First-principles data

compound	case	functional	remark	result
tetragonal (P42/nmc) HfO2 with Ga on 12.5% of the cation sites and Ta on 12.5% of the cation sites	stress-free, one quasi-random Hf24Ga4Ta4O64 cell	HSE06 on r2SCAN+rVV10 geometries	not checked against measurements; the tetragonal cell is distorted, and is tetragonal only on average	calculated E_gap (counting any defect levels) 5.45 eV
the reaction CH2NCH* → CH2N* + CH* on Si-terminated tetragonal MoSi2(112)	-	harmonic transition-state theory on RPBE//rev-vdW-DF2	the surface itself rearranges	lg(k_fwd/s⁻¹) at 200 °C -2.2; lg(k_fwd/s⁻¹) at 300 °C 0.5; lg(k_fwd/s⁻¹) at 400 °C 2.4; common logarithm of the rate constant of the back reaction in s⁻¹ per site, at 300 °C and unit coverages -3.8
Mo at the (11-23)[1-100] symmetric tilt grain boundary of hcp Ru	0.83 nm² per solute atom	RPBE	only its sign in r2SCAN was checked against measurements	Rice-Wang change in cleavage work per impurity atom (negative when embrittling), impurity left in place on cleavage 0.29 eV
gas-phase reaction AlH2F → AlF + H2	-	ωB97M-V	the program warned about an electronic state	magnitude of the imaginary vibrational wavenumber at the saddle point 1780 1/cm; shortest Al-H distance in the transition state (breaking bond) 1.554 Å; longest Al-H distance in the transition state (breaking bond) 1.854 Å; transition-state H–H distance for the bond being formed 1.365 Å
pair of neutral Mg and Si atoms in vacuum	lowest-energy electronic solution found, vs. two non-interacting atoms	scalar-relativistic PBE0	not checked against measurements	interaction energy at a separation of 2.4 Å -1.096 eV
amorphous Al2O3 with 7.2 OH per nm²	bis(cyclopentadienyl)ruthenium adsorbed, 1.11 nm² cell	transition-state theory on optB88-vdW//r2SCAN+rVV10	not checked against measurements; one patch of a glass that a learned potential made; the slab has a lower form	activation energy for molecular desorption from the Arrhenius equation at 250 °C 0.91 eV; decadic logarithm of the molecular desorption rate constant in s⁻¹ at 150 °C 5.5; decadic logarithm of the molecular desorption rate constant in s⁻¹ at 250 °C 7.6; decadic logarithm of the molecular desorption rate constant in s⁻¹ at 350 °C 9.0; decadic logarithm of the molecular desorption rate constant in s⁻¹ at 450 °C 10.0
fragmentation of adsorbed SiBr3N(CH3)2 into N(CH3)2 and SiBr3 adspecies on Si-terminated TiSi2(111), Strukturbericht C54	-	harmonic transition-state theory on optB88-vdW//rev-vdW-DF2	the same calculation in rev-vdW-DF2 missed its lab check on barriers; a lower path, on which other bonds change too, may exist; only an estimate, as no saddle converged; further bonds break past the saddle	lg(k_fwd/s⁻¹) at 200 °C 1.1; lg(k_fwd/s⁻¹) at 300 °C 3.1; lg(k_fwd/s⁻¹) at 400 °C 4.5; common logarithm of the rate constant of the back reaction in s⁻¹ per site, at 300 °C and unit coverages -2.2; log10 of the reaction probability per gas-surface collision at 300 °C -8.1
amorphous Si3N4 with 4.3 NH2 and 4.3 NH per nm²	reaction Ru(chd)(CO)3 → Ru(chd)(CO)2* + CO (Ru(chd)(CO)3 = tricarbonyl(1,3-cyclohexadiene)ruthenium) at a full inhibitor layer of acetylacetone (enol) (bound by Hacac + NH2* → C5H7O2* + NH3; 3.4 per nm²), 1.16 nm² cell	HSE06-D3(BJ)//r2SCAN+rVV10	not checked against measurements; from a constrained structure, not a true saddle; its edge-sharing tetrahedra may be unusually reactive; one patch of a glass that a learned potential made; the slab has a lower form	ETS relative to the separated reactants 5.10 eV; transition-state energy relative to the adsorbed state 5.72 eV; ΔETS = ETS(with inhibitor) − ETS(without inhibitor), best site on each surface 4.30 eV